a-InGaZnO$_{4}$ with OH coverage of 6.9 nm⁻², C atom (bonded to H and 2 C, and to Ga of the surface) of intact adsorbed InCp, coverage 0.86 per nm² / PBEsol ΔSCF on r2SCAN+rVV10 geometries (remark: not checked against measurements; one small patch, and a learned potential made the glass; the surface is metastable, as it has a lower form; partly dissociated, with a bond stretched by over 18%) / core-level C 1s binding-energy shift (relative to C bonded to H, 2 C and In in gaseous InCp) -1.30 eV
clean RuAl(110), Cl atom (in Cl4W; bonded to W; one of 2 alike) of reacted WCl6 (split into Cl4W (on Al and Ru) and 2 × Cl (on Al and Ru)), coverage 1.00 per nm² / r2SCAN ΔSCF on r2SCAN+rVV10 geometries (remark: not checked against measurements; other products may be lower) / ΔBE(Cl 2p3/2) vs. Cl bonded to W in WCl$_{6}$(g) (adsorbate-free surface work function Φ added) -2.33 eV / Cl 2p3/2 initial-state shift vs. W-bound Cl in WCl$_{6}$(g), adsorbate-free surface work function added -0.44 eV / electronic relaxation part of the work-function-corrected chlorine 2p3/2 XPS shift vs. Cl attached to W in WCl$_{6}$ vapour (Φ of the adsorbate-free surface added) -1.89 eV
gas-phase dissociative ionization e⁻ + GaBr3(OMe2) → GaBr3⁺ + Me2O + 2 e⁻ / r2SCAN-D4//ωB97X-D3(BJ) (remark: not checked against measurements) / 0 K thermochemical threshold energy 11.15 eV
clean NiAl(110), surface Al atom (bonded to 6 Ni and 2 Al, and to N of the adsorbate; 0.2 Å above the adsorbate-free surface's top heavy atom) beside intact adsorbed HNMe2, coverage 1.08 per nm² / r2SCAN on r2SCAN+rVV10 geometries / ground-state q$_{Bader}$(Al) 1.73 e / Q$_{Bader}$ of Al (final state, incl. core-hole charge) 0.32 e
gas-phase ion-pair formation e⁻ + Pt(CO)2(NCMe) → Pt(CO)2⁻ + MeCN⁺ + e⁻, NCMe: acetonitrile / B2GP-PLYP-D3(BJ)//ωB97X-D3(BJ) (remark: not checked against measurements) / 0 K thermochemical threshold energy 11.64 eV
an O vacancy in amorphous In-Zn oxide (In:Zn = 1:1), 162-atom sample no. 2, Fermi level at the conduction band minimum, against ½O2 / DD-PBE0 (remark: a learned potential made the glass; not checked against measurements) / combined formation (lowest) and long-range migration energy, E$_{f}$ + E$_{b}$, in the +2 charge state 3.46 eV
otherwise H-covered Si(110), reaction AsH3(g) → AsH2* + H* (dissociative adsorption) at two bonded surface atoms (bare Ge and bare Ge), 1.25 nm² cell / HSE06-D3(BJ)//r2SCAN+rVV10 with a CCSD(T) cluster correction (remark: r2SCAN+rVV10 missed its lab check on barriers) / transition-state energy relative to the adsorbed state 0.78 eV / apparent activation energy (TS relative to the separated reactants) 0.05 eV / E$_{a}$,rev 2.09 eV
InF3(01-12), reaction In* + 3 F* + pyridine(g) → In vacancy + InF3(py)(g) (py = pyridine) at a top In atom (originally bonded to 6 F), 1.17 nm² cell / ωB97M-V//r2SCAN+rVV10 (remark: not checked against measurements) / overall reaction energy per atom removed 3.24 eV
the gas-phase dissociative electron attachment e⁻ + Ag(O2CH) → Ag + O2CH⁻ / ωB97M-V//ωB97X-D3(BJ) (remark: not checked against measurements) / 0 K thermochemical threshold energy -0.21 eV
elemental silicon, Ta at an interstitial site, charge +2, spin 3/2, about Td symmetry / PBEsol on HSE06 geometries (remark: sensitive to the k-mesh) / total spin population on the Si atoms 2.50 electrons / total spin population on the Ta atoms 0.50 electrons
amorphous In-Ga-Zn oxide (In:Ga:Zn = 2:3:1), O atom (bonded to 1 In and 2 Ga; 2.62 Å from the defect) at interstitial H (charge -1; as a hydroxyl; nearest metals Zn at 2.5 Å, Ga at 2.6 Å, In at 2.8 Å, In at 2.9 Å and In at 3.0 Å) / r²SCAN (remark: not checked against measurements; a learned potential made the glass; metals trap two of the electrons, and in HSE06 such forms are almost never as stable as charge +1; includes a lasting rearrangement of the glass; without the cell's charged background, about 0.2 eV higher per unit of positive charge; with the core hole its sign may differ) / O 1s binding energy shift without final-state effects, relative to the O average in the defect-free film -0.12 eV / initial-state O 1s core-level binding energy shift relative to the same atom in the defect-free structure -0.15 eV
amorphous sp²-bonded BN, reaction B-N + NH3 → B-NH2 + H-N of one molecule with one B-N bond, at one 1.46 Å bond picked as typical, with the attacked B bonded to 3 N, and the leaving N to 3 B at angles of 106° and 128° to the bond / rev-vdW-DF2 on r2SCAN+rVV10 geometries (remark: barely checked against measurements; the glass is a bond-switching model; other bonds change too; probably about 0.2 eV too low, to judge by coupled cluster on molecules; the highest of 2 saddles) / energy of the activated complex relative to the free gas and the bare glass 1.68 eV
Ga$_{2}$O$_{3}$ (amorphous), O atom (bonded to 3 Ga at 1.87 to 1.88 Å), defect-free, quenched sample 2 / LAK on r2SCAN geometries (remark: such values missed their lab check; a learned potential made the glass) / C_Q(¹⁷O) 5.42 MHz
Mo2N in I41/amd, dissolved Si, rich limits set by the pure elements or spontaneous vacancies, ignoring other compounds / optB86b-vdW on r2SCAN geometries (remark: the same calculation in r2SCAN missed its lab check; the host's order may not be its lowest; the perfect host can distort, which makes this less sure; may not be converged with the cell's size; this route is in doubt) / Mo-rich equilibrium activation enthalpy of diffusion via V_Mo, with its most stable site as the zero of energy 2.62 eV / Q (V_Mo mechanism, equilibrium, N-rich, from the most stable site) 2.37 eV
gas-phase electron–ReO$_{3}$F collision process yielding the ReO$_{2}$F⁺ fragment ion, a neutral O atom and 2 free electrons / CCSD(T)//ωB97X-D3(BJ) (remark: not checked against measurements; some of this molecule's thresholds have a large triples correction) / 0 K thermochemical threshold energy 16.04 eV
Ga(NMe2)3 adsorbed on hydroxylated wurtzite ZnO(10-10), with 3.0 terminal OH, 3.0 bridging OH and 3.0 H2O per nm², coverage 0.75 per nm², reacted: GaC6H19N3 (with H from the surface, on O) / HSE06-D3//r2SCAN+rVV10 (remark: not checked against measurements; counts from the monomer, though the vapour can be largely dimers; other products may be lower) / E$_{ads}$ for reactive adsorption from the gas phase (negative if exothermic) -2.34 eV
initially unpassivated copper (110) surface with chlorine adsorbed to an areal density of 16.7 atoms/nm², removal of one surface atom as CuCl2(g), 0.72 nm² cell / rev-vdW-DF2//r2SCAN+rVV10 (remark: not checked against measurements; a rebuilt layer, which a real surface needn't reach; an upper bound) / removal energy of the most easily removed site found, with surface species providing any ligands 2.11 eV
a Ga dangling bond (backed by three N) near the interface of Si3N4 on the polar faces of GaN, 0.6 Å into the GaN from interface 1, the Ga face, (0001), of GaN against Si3N4, total charge 0, reaction: Ga• + H2 → Ga-H + H / r²SCAN (remark: one path at one site in one model; a route with other bond changes is lower; the released atom ends up bonded, not free; an end point may not be fully relaxed; not checked against measurements) / E$_{a}$,rev 0.31 eV
bixbyite diindium trioxide in Ia$\bar{3}$, Co atom occupying an In lattice site, charge +1, spin 1/2, on the In site with 6 O at a mean 2.18 Å, about S6 symmetry, nucleus: In with 6 O at 2.12 to 2.27 Å, 3.3 Å from the atom with the most spin, mean of 6 alike / HSE (remark: the isotropic part lacks core polarization) / isotropic part of the ¹¹⁵In hyperfine interaction 26.5 MHz / ¹¹⁵In dipolar hyperfine coupling T (A∥ = A$_{iso}$ + 2T) 1.50 MHz
gas-phase dissociative ionization e⁻ + SiMeI3 → SiMeI2⁺ + I + 2 e⁻ / PBE0-D3(BJ)//ωB97X-D3(BJ) (remark: not checked against measurements) / 0 K thermochemical threshold energy 10.03 eV
isolated Co atom on a suspended pristine GaSe monolayer, at the transition state for passing through / r2SCAN+rVV10 / energy cost of deforming the sheet 2.34 eV
dissociation of adsorbed CpH into adsorbed Cp and H on Al/Ir-terminated IrAl(110) / optB88-vdW//rev-vdW-DF2 (remark: not checked against measurements) / reaction energy with each species adsorbed separately 0.14 eV
amorphous HfO2 between TiN(001) electrodes with 5.2 more O per nm², Hf atom (bonded to 7 O at 2.02 to 2.32 Å; 3.1 Å from the defect's centre; 3.1 Å into the amorphous HfO2 from the electrode's outer plane) at Al on N's site (0.7 Å outside the electrode's outer plane) in a stack / r2SCAN ΔSCF (remark: atoms' shifts narrowly missed their lab check; one small model of the interface; the stack has a lower, rebuilt form; includes a wider rearrangement of the stack; atoms move off their sites; the oxide's binding energies are probably too high) / Hf 4f BE shift vs. HfF$_{4}$(g) (solid from E$_{F}$, gas from E$_{vac}$) -8.58 eV
Pt(111) at a terrace loading of 0.9 F/nm², etch step *PtF5 + *F → PtF6(g) (the Pt is an adatom, and takes F from the terrace), 1.07 nm² cell / r2SCAN+rVV10 (remark: not checked against measurements; its electronic state is in doubt; other bonds change too) / surface reaction energy before product desorption 0.10 eV
clean TiN(100), bis(ethylcyclopentadienyl)ruthenium adsorbed on a full inhibitor layer of trimethoxy(propyl)silane (bound by Si(nPr)(OMe)3 → SiC5H13O2* + CH3O*; 1.7 per nm²), less one molecule per cell,, 1.78 nm² cell / rev-vdW-DF2//r2SCAN+rVV10 (remark: not checked against measurements; its electronic state is in doubt) / adsorption energy for molecular (undissociated) adsorption, negative if favorable -0.83 eV
Ni$_{2}$Ga in P6$_{3}$/mmc, r2SCAN structure / LAK + Boltzmann transport with a constant relaxation time (remark: the same calculation in r2SCAN missed its lab check on Hall coefficients for a constant mean free path; the lattice has imaginary phonons at 295 K in one or more functionals; a component's sign depends on the scattering that is assumed; so anisotropic that a polycrystal's value can lie far from the mean) / ordinary R$_{H}$ (B ∥ a, B → 0, 295 K) -0.464 ×10⁻¹⁰ m³/C / low-field ordinary Hall coefficient R$_{H}$ at 295 K for B ∥ c 1.82 ×10⁻¹⁰ m³/C / directional mean of the ordinary Hall coefficient for ω$_{cτ}$ ≪ 1 at 295 K (R$_{H}$ < 0 for electrons) 0.296 ×10⁻¹⁰ m³/C
gaseous Sn(SiH3), name: (silyl)tin / r2SCAN-D4//ωB97X-D3(BJ) (remark: not checked against measurements) / vertical ionization potential 7.36 eV / AIE 7.28 eV / EA_v 1.60 eV / adiabatic electron affinity 1.70 eV / negative-ion vertical detachment energy 1.75 eV
isolated neutral Ni–Os atom pair, lowest electronic state found, classical scattering by the repulsive part of the potential, by centre-of-mass energy / scalar-relativistic MP2 (remark: not checked against measurements; less sure, as one determinant describes the pair poorly; far from CCSD(T), as second order isn't enough) / σ$_{m}$ at 100 eV 4.05 Å²
SiGe (space group F-43m) doped with 7.3×10²⁰ cm⁻³ B occupying 3.12% of the Ge sublattice, ordered alloy, periodic array of neutral dopants, at the undoped r2SCAN lattice, no spin-orbit coupling / HSE06 on r2SCAN geometries (remark: not checked against measurements) / doped-to-undoped band velocity ratio at the Fermi surface, corrected for supercell band folding 1 / unfolded-band spectral weight at k$_{F}$ 98 % / B contribution to the band at the Fermi level 1.4 % / site-projected band weight at the Fermi surface (replaced atom, before doping) 1.9 %
surface reaction AlF$_{2}$I_ads → AlFI_ads + F_ads on CoAl(110), Al/Co termination / r2SCAN+rVV10//rev-vdW-DF2 (remark: the same calculation in rev-vdW-DF2 missed its lab check; a pose with a barely broken bond is lower; the slab's lower magnetic state isn't used) / E$_{TS}$ − E$_{IS}$, with the adsorbed reactant as initial state 0.52 eV
bare Mo(110) vs. amorphous Si$_{3}$N$_{4}$ (4.3 nm⁻² NH$_{2}$, 4.3 nm⁻² NH), initial uptake of MoCl5 after the inhibitor pinacolborane (100 Pa; a full layer wherever it stays), precursor at 10 Pa / transition-state theory on rev-vdW-DF2//r2SCAN+rVV10 (no better than guessing on published processes) (remark: this method missed its lab check on sticking probabilities; first steps on ideal surfaces, not a film's selectivity; one patch of a glass that a learned potential made; the slab has a lower form; this approach missed its lab check on selectivity; uptake on Mo(110) is rough; uptake on Si3N4 is rough) / log10 of the Mo(110)/Si$_{3}$N$_{4}$ uptake rate ratio at 400 °C 0.9
CH$_{3}$OH adsorbed on the (110) facet of Mo$_{3}$Si with Si as the terminating layer / rev-vdW-DF2 (remark: this method missed its lab check) / surface binding energy of the adsorbate, E$_{b}$ (negative if bound) -0.75 eV / formation energy (gas-phase references: CH$_{4}$, H$_{2}$O, H$_{2}$) 0.43 eV